Calculated properties

Within ωB97X-D3(BJ), the reactant adduct in the vapor-phase protolysis step In(CH3O)(CH3)2 + CH3OH → In(CH3O)2(CH3) + CH4 (spin singlet) is found to have a scissile In–C bond distance of 2.13 Å, a Mayer bond order of the In–C bond broken in the reaction of 1.06, a scissile H–O bond distance of 1.00 Å, a Mayer bond order of the H–O bond broken in the reaction of 0.85, an In–O distance (bond formed in the reaction) of 2.36 Å and a Mayer bond order of the In–O bond formed in the reaction of 0.30.
Within ωB97X-D3(BJ), the gas-phase protolysis In(CH3)(OH)2 + H2O → In(OH)3 + CH4 is found to have a length of the reacting In–C bond in the first reactant of 2.12 Å, a Mayer bond order of the first reactant's reacting indium–carbon bond of 1.08, an In Hirshfeld charge (first reactant) of 0.73 e, a d(H–O) of the reacting bond in the second reactant of 0.96 Å and a H-O Mayer BO (reacting bond, reactant 2) of 1.00.